Calculated properties

DFT-r2SCAN gives GeTaS3 (Pnma, No. 62) a spin polarisation of the current, negative for the minority spin of 0.00 %, a lowest plasma frequency of any direction of 0.72 eV, a highest plasma frequency of any direction of 3.74 eV, a resistivity times mean free path of 39.0 10⁻¹⁶ Ω m², a resistivity times mean free path, along the best axis of 14.6 10⁻¹⁶ Ω m² and a resistivity times mean free path, along the worst axis of 293.9 10⁻¹⁶ Ω m². DFT-r2SCAN predicts that sodalite-type Mg4P6N12S has a formation energy of -1.02 eV per atom. isotropic Eliashberg theory in r2SCAN predicts that Ho2Cu2In (P4/mbm, No. 127) has a superconducting temperature by isotropic Eliashberg theory of 1.4 K. r2SCAN, averaged at 300 K, over all directions gives Na2HgGeS4 (Pmn21, No. 31) a mean hole mass of 1.95 mₑ. DFT-r2SCAN gives wolframite-type gallium orthotantalate a density of 8.22 g/cm³, an energy above competing phases of -15 meV/atom and a cohesive energy of 6.38 eV/atom. r2SCAN+rVV10 predicts that CuTe2 (P-3m1) has a formation energy of -0.01 eV per atom. DFT-r2SCAN gives CaPtGa (Pnma) a formation energy of -0.99 eV per atom. DFT-r2SCAN gives HgBe4I10 (I-4) a density of 3.25 g/cm³, an energy above competing phases of 11 meV/atom and a cohesive energy of 2.48 eV/atom.